First-principles data

cobalt (Co) (P63/mmc), P diffusing interstitially, ferromagnetic state, along the fastest diffusion direction, which lies in the (001) plane, at 1 bar PH3 and 1 bar H2, dilute-solution approximation, ignoring compound formation; r²SCAN + harmonic transition-state theory on rescaled RPBE geometries and vibrations (remark: not checked against measurements; this functional tends to overestimate metals' moments); log₁₀[Φ/(atoms m⁻¹ s⁻¹)] at 100 °C: -9.4; log₁₀[Φ/(atoms m⁻¹ s⁻¹)] at 400 °C: 5.3; log₁₀[Φ/(atoms m⁻¹ s⁻¹)] at 800 °C: 12.4
tantalum disilicide (TaSi2) (P6222), C diffusing interstitially, along [001], the fastest diffusion direction, p(CH4) = p(H2) = 1 bar, assuming a dilute solution and no compound formation; r²SCAN + harmonic transition-state theory (remark: not checked against measurements); log₁₀[Φ/(atoms m⁻¹ s⁻¹)] at 100 °C: -42.6; log₁₀[Φ/(atoms m⁻¹ s⁻¹)] at 400 °C: -11.2; log₁₀[Φ/(atoms m⁻¹ s⁻¹)] at 800 °C: 3.6
tungsten disilicide (WSi2) (I4/mmm), He diffusing interstitially, maximum over directions in the (001) plane, p(He) = 1 bar, assuming infinite dilution and no compound formation; r²SCAN+rVV10 + harmonic transition-state theory on rescaled r²SCAN geometries and vibrations (remark: not checked against measurements); log₁₀[Φ/(atoms m⁻¹ s⁻¹)] at 100 °C: -71.1; log₁₀[Φ/(atoms m⁻¹ s⁻¹)] at 400 °C: -32.2; log₁₀[Φ/(atoms m⁻¹ s⁻¹)] at 800 °C: -14.2
tantalum hemicarbide (Ta2C) (P-3m1), O diffusing interstitially, highest-D direction, (001) in-plane, exposed to H2O and H2 each at 1 bar, Henrian behavior and no compound precipitation assumed; r²SCAN + harmonic transition-state theory (remark: not checked against measurements; one saddle of the network is mostly a move of host atoms, with an assumed prefactor); log₁₀[Φ/(atoms m⁻¹ s⁻¹)] at 100 °C: -5.0; log₁₀[Φ/(atoms m⁻¹ s⁻¹)] at 400 °C: 6.2; log₁₀[Φ/(atoms m⁻¹ s⁻¹)] at 800 °C: 11.5
ScAl (Pm-3m), He diffusing interstitially, exposed to helium at 1 bar, assuming the solute remains dilute and no compound precipitates; r²SCAN+rVV10 + harmonic transition-state theory on rescaled r²SCAN geometries and vibrations (remark: not checked against measurements); log₁₀[Φ/(atoms m⁻¹ s⁻¹)] at 100 °C: -29.0; log₁₀[Φ/(atoms m⁻¹ s⁻¹)] at 400 °C: -8.7; log₁₀[Φ/(atoms m⁻¹ s⁻¹)] at 800 °C: 0.7
trimolybdenum silicide (Mo3Si) (Pm-3n), B diffusing interstitially, in 1 bar B2H6 + 1 bar H2, dilute limit assumed, compound phases excluded; r²SCAN + harmonic transition-state theory (remark: not checked against measurements); log₁₀[Φ/(atoms m⁻¹ s⁻¹)] at 100 °C: -22.5; log₁₀[Φ/(atoms m⁻¹ s⁻¹)] at 400 °C: 0.0; log₁₀[Φ/(atoms m⁻¹ s⁻¹)] at 800 °C: 10.5